DFT results

Task: estimate the r2SCAN result for an O atom (bonded to 1 Ga and 3 Zn at 1.92 to 2.00 Å) in low-density a-InGaZnO4 (ρ = 5.53 g/cm³) (quenched sample no. 8, free of defects) (remark: such values missed their lab check; a learned potential made the glass).
Answer: quadrupole coupling C_Q of ¹⁷O -1.44 MHz and field-gradient asymmetry η 0.46